{"formula": "substrate-free HfO2 film 8 cation layers thick, cut parallel to the (100) plane of the tetragonal P42/nmc crystal", "case": "Miller indices based on a 3.6 × 3.6 × 5.2 Å unit cell, replacement of 3 O with 2 N, 1 such per 37 Å² cell on each surface", "xc": "HSE06 on r2SCAN+rVV10 geometries", "remark": "not checked against measurements", "energy of the crystal that it was cut from relative to the bulk monoclinic (P21/c) phase [meV per cation]": 154.7}
{"formula": "A15 Mo3Pt", "sg": "Pm-3n, no. 223", "case": "r2SCAN lattice parameters and atomic positions", "xc": "r2SCAN+SOC", "remark": "the lattice has imaginary phonons at 295 K in one or more functionals", "product ρλ of resistivity and mean free path (constant mean free path) [×10⁻¹⁶ Ω m²]": 10.2}
{"formula": "(100)-oriented TiC with a clean surface", "case": "etch step NF3(g) → F (on 1 Ti) + NF2 (on 1 Ti) (NF3 breaking its N-F bond), cell area 1.21 nm²", "xc": "r2SCAN+rVV10", "remark": "a structure isn't fully relaxed", "Bader charge of the reacting Ti atom at the transition state [e]": 1.84, "Bader charge of the reacting C atom at the transition state [e]": -1.71, "Bader charge of the reacting N atom at the transition state [e]": 0.80, "Bader charge of the reacting F atom at the transition state [e]": -0.44}
{"formula": "gas-phase reaction Al(CH3CH(CH3)O)(CH3)2 + Si(OOH)(OSiH3)3 → Al(OOSi(OSiH3)3)(CH3CH(CH3)O)(CH3) + CH4", "case": "second reactant: a molecular model of a hydroperoxide; surface modeled: silica", "xc": "ωB97M-V//ωB97X-D3(BJ)", "remark": "not checked against measurements; another of the model's groups binds in the highest saddle, which may lie too low", "activation enthalpy at 298 K (from separated reactants, singlet path) [kJ/mol]": -32.3}
{"formula": "the gas-phase dissociative electron attachment e⁻ + Mo(EtCp)(CO)2(NO) → Mo(CO)2(NO)⁻ + EtCp", "xc": "PBE0-D3(BJ)//ωB97X-D3(BJ)", "remark": "not checked against measurements", "thermochemical threshold energy at 0 K [eV]": 3.28}
{"formula": "gas-phase dissociation Sn(iPr)(NMe2)2 → Sn(NMe2)2 + iPr", "xc": "PBE0-D3(BJ)//ωB97X-D3(BJ)", "remark": "not checked against measurements", "bond dissociation energy at 0 K [eV]": 0.64}
{"formula": "amorphous SiO2 with 4.1 OH per nm²", "case": "reaction O-[C3H9Si]* + HfCp2Cl2 → O-Hf(C5H5)2Cl* + [C3H9Si]Cl (HfCp2Cl2 = dichlorobis(cyclopentadienyl)hafnium) at a full inhibitor layer of (dimethylamino)trimethylsilane (bound by SiMe3(NMe2) + H* → SiC3H9* + C2H7N; 2.8 per nm²), 1.45 nm² cell", "xc": "HSE06-D3(BJ)//r2SCAN+rVV10", "remark": "not checked against measurements; a higher saddle may lie on the way; one patch of a glass that a learned potential made; the slab has a lower form", "transition-state energy (relative to the separated reactants) [eV]": 2.19, "activation barrier (from the adsorbed state) [eV]": 2.92}
{"formula": "GaN", "case": "B-vacancy pair (B_Ga–Va_Ga), charge -2, spin 1/2, about C1 symmetry, nucleus: Ga with 4 N at 1.92 to 2.00 Å, 3.26 Å from the atom with the most spin", "xc": "r2SCAN on HSE06 geometries", "quadrupole coupling eQVzz/h of ⁶⁹Ga [MHz]": -7.26, "net spin on the atom (in its Voronoi cell) [electrons]": -0.002}